DFT results

Calculations on a neutral Pd antisite on the Ag site in Pd-Au-Ag compound Pd$_6$AuAg (P4/mmm) (relative to the pure elements, supercell of 32 atoms) with DFT-PBEsol yield a defect formation energy of 0.2 eV.
With DFT-PBEsol, we obtain for a neutral Sn antisite on the Zn site in Cs-K-Zn-Sn compound CsKZnSn (P2$_1$/m) (relative to the pure elements, supercell of 32 atoms) a defect formation energy of 0.1 eV.
Calculations on a neutral native B interstitial in Zr$_6$BI$_{12}$ (R$\bar{3}$) (relative to the pure elements, supercell of 38 atoms) with DFT (LDA) (remark: doubtful: it includes the strain energy of another functional's geometry) yield a defect formation energy of 1.0 eV.
With PET-MAD-S 1.6+D3(BJ) (machine-learned potential), we obtain for neutral interstitial F in RbSbTe$_2$ (R$\bar{3}$m) (relative to the pure elements, supercell of 28 atoms) a defect formation energy of -3.2 eV.